compound; space group; functional; ΔH_mix relative to HfO2 (P42/nmc) and ZrO2 (P42/nmc) [meV atom⁻¹]
HfZr3O8; I-42m; LAK; 0.743